Simulation summary

Formula & Symmetry & Case & Method & Remark & Result \\
\hline
monoclinic O$_{2}$Zr & P2$_{1}$/c & Si replacing Zr neighboring Ca replacing Zr, charge -2, atom: Ca with 7 O at 2.20 to 2.43 Å, part of the defect & PBEsol ΔSCF on r2SCAN geometries & such values missed their lab check, which had only other elements & ΔE$_{B}$(Ca 2p) relative to Ca_Zr (q = -2) 0.45 eV \\
3C-SiC & F-43m & Te on Si's site next to a vacancy of Si, in the lowest form on its migration path & GGA-PBEsol & a rival form or path lies close; not checked against measurements & lowest principal elastic dipole moment at charge +1 and E$_{F}$ = E$_{v}$ (positive sign: defect expands the lattice) -22.4 eV; intermediate principal component of the defect elastic dipole in charge state +1, Fermi energy at the valence-band maximum, positive for a defect that expands the host 2.9 eV; maximum eigenvalue of the elastic dipole tensor P$_{ij}$ for q = +1 and E$_{F}$ = E$_{VBM}$ (positive = expansive) 11.3 eV \\
a-InGaZnO$_{4}$ (6.9 OH/nm²) & - & band of the bend of OH bonded to Mo (mixed with the torsion of OH bonded to Mo; one mode per cell) at the reacting site after the step O-MoO2Cl* + H2O → O-MoO2(OH)* + HCl (earlier: MoO2Cl2 binds at O-H and loses Cl as HCl), computational cell 1.2 nm² in area & r2SCAN+rVV10 & such values missed their lab check in r2SCAN+rVV10; one small patch, and a learned potential made the glass; the product may have lower forms & harmonic frequency ω 1149 cm-1 \\
amorphous In-Ga oxide (In:Ga = 2:1) & - & In atom (bonded to 4 O; 3.41 Å from the defect) at interstitial H (charge -1; as H on metal; nearest metals In at 1.7 Å, Ga at 2.6 Å, In at 2.8 Å, In at 3.0 Å and In at 3.4 Å) & HSE06 on r2SCAN geometries & such values missed their lab check, which had only other elements; a learned potential made the glass; usually not the lowest form at this charge; includes a lasting rearrangement of the glass & QCC C_Q for In-115 -201 MHz \\
adsorbed CO on the Si/Ti-terminated (0001) surface of Ti$_{5}$Si$_{3}$ & - & slab area 1.44 × 10⁻¹⁴ cm² per cell & rev-vdW-DF2 & the surface itself rearranges; at best metastable in rev-vdW-DF2 & work function at an adsorbate density of 15.3 nm⁻² 6.02 eV; mean net charge per adsorbate from Bader analysis, coverage 15.3 per nm² -0.54 e \\
the gas-phase ligand exchange Ti(N(CH3)2)2Cl2 + SiH2Cl2 → Ti(N(CH3)2)Cl3 + SiH2ClN(CH3)2 & - & - & PBE0-D3(BJ)//ωB97X-D3(BJ) & not checked against measurements; a lower saddle may exist & enthalpy of the singlet transition state for step 1 of 2 relative to the separated reactants at 298 K 9.2 kJ/mol \\
glassy Ga$_{2}$O$_{3}$ & - & O atom (bonded to 3 Ga; 3.63 Å from the defect) at interstitial H (charge +1; as a hydroxyl; nearest metals Ga at 2.3 Å, Ga at 2.4 Å, Ga at 2.7 Å, Ga at 2.7 Å and Ga at 3.0 Å) & HSE06 on r2SCAN geometries & such values missed their lab check; a learned potential made the glass & electric quadrupole coupling constant C_Q of the O-17 nucleus 5.13 MHz \\
β-Si$_{3}$N$_{4}$(0001) with NH$_{2}$ and NH coverages of 6.0 and 6.0 nm⁻² & - & band of the symmetric Mo-F stretch of F bonded to Mo (mixed with the motion of the slab's own bonds; one mode per cell) at the reacting site after the step N-H* + MoF6 → N-MoF5* + HF, computational cell 1.5 nm² in area & rev-vdW-DF2 & other bonds also changed, which the equation doesn't show; the product may have lower forms & mean length of the bonds involved in the stretch 1.909 Å \\
AlI$_{3}$ adsorbed on the I-precovered Al-terminated θ-CuAl$_{2}$(001) surface (6.8 I atoms/nm²) & - & slab area 1.46 × 10⁻¹⁴ cm² per cell & rev-vdW-DF2 & the surface itself rearranges & longest Al–I bond in the adsorbed species 2.48 Å \\
Y,V-codoped polar orthorhombic ZrO$_{2}$ (Pca2₁) with 6.25% Y and 6.25% V on the cation sites & - & relaxed lattice parameters and positions (zero stress), one Zr$_{28}$Y$_{2}$V$_{2}$O$_{64}$ SQS, no configurational averaging & GGA-PBEsol & not checked against measurements & lattice constant a 5.287 Å; b-axis lattice constant 5.050 Å; cell parameter c 5.084 Å \\
extra O atom at an interstitial site near the amorphous HfO$_{2}$/amorphous InGaZn$_{4}$O$_{7}$ interface & - & within amorphous InGaZn$_{4}$O$_{7}$, 1.0 Å off interface 2, attached to 2 O in charge state q = +2, to 2 Hf and 1 Zn in charge state q = -2 & HSE & one site in one model; the glass itself may hold the carrier; includes a wider rearrangement of the stack; the defect moves or rebonds away from this site; not converged with the cell's size; its depth differs with its charge; this method missed its lab check; includes rebonding & mass-weighted displacement ΔQ between charge states 0 and -2 28.6 amu^½ Å \\
HO$_{2}$⁻-mediated cleavage of the Si-N bond of the silicon nitride cluster model SiH(OH)$_{2}$-NHSiH$_{3}$ in water, the O-O bond of HO$_{2}$⁻ staying intact & - & microsolvated by 3 extra waters, 1 mol/L etchant, associative route & PBE0-D3(BJ)/SMD//B3LYP-D4 & this method missed its lab check; ωB97M-V's Si-N barriers are far below those from measured etch rates & overall free-energy barrier ΔG‡ (25 °C, largest climb from the reactants or any earlier minimum) 39.9 kJ/mol; log10 k (Eyring, per bond, k in s⁻¹, 25 °C, 1 M etchant) 5.8 \\
baddeleyite-type HfO$_{2}$ & - & Zr replacing Hf neighboring S replacing O, charge -1, spin 1/2, on the O site with 3 Hf at a mean 2.08 Å, about C1 symmetry, nucleus: Zr with 6 O at 2.18 to 2.28 Å and 1 S at 2.40 Å, part of the defect and with the most spin & r2SCAN on HSE06 geometries & not checked against measurements & C$_{Q}$(⁹¹Zr) 24.6 MHz \\
gaseous CdI2 & - & from the crystal, s.g. P3m1, 10 f.u./primitive cell & rev-vdW-DF2 & - & μ 0.00 D \\
gas-phase reaction TaH(OMe)4 → Ta(OMe)3 + MeOH & - & - & ωB97M-V//PBE0-D3(BJ) & not checked against measurements & ΔG$_{r}$ at 700 K and 1 bar 106 kJ/mol \\
InMe3 adsorbed on GaAs(110), with one OH on each top Ga and one H on each top As & - & molecular adsorption, coverage 0.74 nm⁻² & rev-vdW-DF2//r2SCAN+rVV10 & not checked against measurements; the surface is metastable, as it has a lower form; at best metastable, as a reacted form is lower in r2SCAN+rVV10 & energy of adsorption, negative when adsorption is favorable -0.92 eV \\